Ru3Co2Al5 [No. 10], uniaxial [100] strain of +1.5% / PBE / density of states within about 0.2 eV of the Fermi level 0.621 states/eV per atom / energy relative to the unstrained cell 2.183 meV/atom / uniaxial stress, positive in tension 3.763 GPa
W3VS5Se3 [P3m1], +3% biaxial strain in the (0001) plane / PBEsol / density of states within about 0.4 eV of the Fermi level 0.168 states/eV per atom / spin polarisation near the Fermi level -24.64 % / largest spin moment on one atom 0.932 μB
InGaSb2 [P3m1], -3% biaxial strain in the (0001) plane, other dimensions held / PBE / calculated band gap 0.00 eV [lab value: unstrained Ga0.5In0.5Sb (alloy, F-43m): band gap = 0.34 eV]
YScGaN3 [No. 156] / GW (G0W0 from PBE) / calculated band gap 1.53 eV
PbSnPF [No. 38] / PW91 (remark: doubtful: it includes the strain energy of another functional's geometry) / formation energy -0.62 eV per atom
ordered CdS0.5Se0.5 [No. 12], biaxial ε∥ = -0.75%, (100) plane / PET-OMat-S (machine-learned potential) / volume 22.1 Å³ per atom
Hf2Si3C5 [No. 156], biaxially strained by +3% in the (11-20) plane, cell otherwise fixed / PET-OMAD-S+D3(BJ) (machine-learned potential) / energy relative to the unstrained cell 29.72 meV/atom / mean in-plane stress, positive in tension 12.18 GPa
Hf3VS8, 2D sheet / PBE (remark: doubtful: it includes the strain energy of another functional's geometry) / formation energy -1.34 eV per atom
β-NiAl / PET-OMat-S (machine-learned potential) / bulk modulus 158 GPa [lab value: bulk modulus = 166 GPa]
PbTi2SnO6 [No. 99] / HSE06 / calculated smallest direct gap 3.056 eV
FeCo7 [No. 187], biaxially strained by +1.6% in the (0001) plane, cell otherwise fixed / PBEsol / net magnetic moment 1.66 μB per atom
CuCrAsI [No. 160] / PBE / volume 22.9 Å³ per atom
TiS2 [No. 164], biaxial ε∥ = -2.4%, (0001) plane / LDA / density of states within about 0.2 eV of the Fermi level 0.240 states/eV per atom / mean Fermi velocity 4.588 10⁵ m/s / energy relative to the unstrained cell 13.02 meV/atom / mean in-plane stress, positive in tension -5.124 GPa
wurtzite AlAs, biaxial ε∥ = +1.5%, (0001) plane / rev-vdW-DF2 / energy relative to the unstrained cell 5.033 meV/atom / mean in-plane stress, positive in tension 2.235 GPa
Hf4CrN5 [I4/m], -2% biaxial strain in the (001) plane / MACE-MPA-0 (machine-learned potential) / volume 10.9 Å³ per atom
AlB2-type TiB2 [P6/mmm], -3% biaxial strain in the (11-20) plane, other dimensions held / SevenNet-0 (machine-learned potential) / energy relative to the unstrained cell 29.61 meV/atom / mean in-plane stress, positive in tension -19.50 GPa
ordered W0.5Mo0.5N [No. 156] / PBE / density of states within about 0.2 eV of the Fermi level 0.678 states/eV per atom / shear modulus (Hill average) 74.20 GPa / Young's modulus (Hill average) 204.5 GPa / elastic constant C11 347.2 GPa / elastic constant C12 191.0 GPa / elastic constant C13 233.4 GPa
MnCoP [No. 189] / PBEsol / calculated band gap 0.00 eV
In6AlAs4Sb3 [No. 44], biaxial ε∥ = -0.5%, (001) plane / SevenNet-l3i5+D3(BJ) (machine-learned potential) / energy relative to the unstrained cell 0.283 meV/atom / mean in-plane stress, positive in tension -0.300 GPa
K2PdAs2 [No. 63] / PET-OMat-S (machine-learned potential) (remark: without LO-TO splitting) / highest zone-center phonon frequency 275 cm⁻¹
LuGaAl2S6 [R3] / r2SCAN+rVV10 / calculated smallest direct gap 2.272 eV
TiTaO4 [No. 115] / r²SCAN / formation energy -3.00 eV per atom
ZnO, biaxially strained by -2.4% in the (0001) plane, cell otherwise fixed / PBEsol / mean distance to the nearest neighbour 1.938 Å / shortest distance from O to its first shell of neighbours 1.938 Å / longest distance from O to its first shell of neighbours 1.940 Å
Ti2Mo2S3Se5 [No. 156] / GFN1-xTB (tight binding) (remark: doubtful: it relaxed to a cell whose proportions differ from the given one's by over 8%) / density of states within about 0.4 eV of the Fermi level 0.597 states/eV per atom
In5BN6 [No. 8] / GFN1-xTB (tight binding) / volume 15.3 Å³ per atom
Ga5AlAs6 [No. 156] / PBEsol / density 5.022 g/cm³ / mean distance to the nearest neighbour 2.451 Å / lattice constant a 3.995 Å / lattice constant c 19.74 Å / mean distance from the As site to its 4 nearest neighbours 2.453 Å
TiTaSi4 [P21/m] / LDA / volume 14.1 Å³ per atom
rock-salt HfC [Fm-3m] / PBEsol / volume 12.2 Å³ per atom
Mn2PtNi9 [P4/mmm] / WC / net magnetic moment 0.93 μB per atom
CoFe [No. 187], biaxial ε∥ = -1.5%, (0001) plane / WC / net magnetic moment 1.90 μB per atom [lab value: unstrained CoFe (Pm-3m): saturation moment per atom = 2.5 μB (0 K)]
Al3B5N8 [No. 25] / rev-vdW-DF2 (remark: doubtful) / hole mass (harmonic mean over directions) 1.228 m_e
NbSi3C3Sn [No. 8], fixed GeSi3C3Sn cell / PBEsol / mean distance to the nearest neighbour 2.029 Å / mean distance from the Nb site to its 4 nearest neighbours 2.394 Å